{"formula": "hexagonal diamond Si", "sg": "P63/mmc", "case": "(11-20) surface, 9.6 Å film, hydrogen-capped", "xc": "MACE-MPA-0 (machine-learned potential)", "surface formation energy with respect to the bulk and H2 molecules [J m-2]": 0.026}
{"formula": "Ge", "sg": "P43212", "case": "(001) surface, 7.2 Å film, hydrogen-capped", "xc": "PET-OMat-S (machine-learned potential)", "surface formation energy with respect to the bulk and H2 molecules [J m-2]": 0.360}